Simulation summary

| Compound | Space group | Functional | Result |
|---|---|---|---|
| Ba2MnS3 | Pnma | r2SCAN+rVV10 | energy offset ΔE to the next same-spin valence band 0.00 eV |
| triclinic NaTlCo2Cl8 | P-1, triclinic | r2SCAN+U+rVV10 | energy offset ΔE to the next same-spin valence band 0.04 eV |
| orthorhombic Mg14NiCoO16 | Pmmm, orthorhombic | r2SCAN+U | energy offset ΔE to the next same-spin valence band 0.01 eV |
| tetragonal Li2TlCoO4 | I-42m, tetragonal | r2SCAN+U | energy offset ΔE to the next same-spin valence band 1.14 eV; energy offset to the valence-band maximum of the other spin channel 0.42 eV |
| triclinic strontium iron tungstate | P-1, triclinic | r2SCAN+U | energy offset ΔE to the next same-spin valence band 0.00 eV |
| rhombohedral MnGeF6 | R-3, rhombohedral | r2SCAN+U | energy offset ΔE to the next same-spin valence band 0.08 eV |
| cubic Cu3MnS4 | P-43m, cubic | r²SCAN | energy offset ΔE to the next same-spin valence band 0.07 eV |
| rhombohedral FrGdTe2 | R-3m, rhombohedral | r2SCAN+rVV10 | energy offset ΔE to the next same-spin valence band 0.00 eV |
| orthorhombic Sr2YNi2GaO7 | Ima2, orthorhombic | r2SCAN+U | energy offset ΔE to the next same-spin valence band 0.00 eV |
| monoclinic Cs2KMn(CN)6 | P21/c, monoclinic | r²SCAN | energy offset ΔE to the next same-spin valence band 0.00 eV; energy offset to the valence-band maximum of the other spin channel 1.12 eV |
| triclinic Na2CuHgCl6 | P1, triclinic | r2SCAN+rVV10 | energy offset ΔE to the next same-spin valence band 0.16 eV |
| monoclinic K3Ca2UTe6 | C2/m, monoclinic | r2SCAN+rVV10 | energy offset ΔE to the next same-spin valence band 0.00 eV |
| triclinic AgRuO4 | P-1, triclinic | r²SCAN | energy offset ΔE to the next same-spin valence band 0.34 eV |
| tetragonal iron thioaluminate | I-4, tetragonal | r²SCAN | energy offset ΔE to the next same-spin valence band 1.13 eV |
| trigonal Ni3Cr10O18 | P-3, trigonal | r2SCAN+U | energy offset ΔE to the next same-spin valence band 0.00 eV |
| cubic Fr2LiEuBr6 | Fm-3m, cubic | r2SCAN+rVV10 | energy offset ΔE to the next same-spin valence band 0.00 eV |